Calculated properties

[r2SCAN+rVV10] polar orthorhombic hafnia-structured ZrO₂(100)–RuAl(110) interface: interfacial distance = 1.59 Å
[r2SCAN+rVV10] Sc₂O₃(110)–Pt(001) interface: interfacial distance = 2.08 Å
[r2SCAN+rVV10] MgCO₃(101̄4)–Ag(001) interface: interfacial distance = 2.48 Å
[r2SCAN+rVV10] IrSi(011)–RuAl(110) interface: interfacial distance = 1.77 Å
[r2SCAN+rVV10] Ca-terminated CaTiO₃(010)–Cu(111) interface: interfacial distance = 2.34 Å
[r2SCAN+rVV10] PbWO₄(001)–Au(111) interface: interfacial distance = 2.40 Å
[r2SCAN+rVV10] ZnF₂(110)–Ni(001) interface: interfacial distance = 1.64 Å
[r2SCAN+rVV10] baddeleyite-structured ZrO₂(111)–TiAl(101) interface: interfacial distance = 1.28 Å
[r2SCAN+rVV10] Ta(110) on LiF(001) (rock salt structure): interfacial distance = 2.44 Å
[r2SCAN+rVV10] polar orthorhombic hafnia-structured HfO₂(100)–Pt(111) interface: interfacial distance = 1.79 Å
[r2SCAN+rVV10] YOF(0001)–AgMg(110) interface: interfacial distance = 2.12 Å
[r2SCAN+rVV10] Rh(001) on TiO2(100) (rutile structure): interfacial distance = 1.55 Å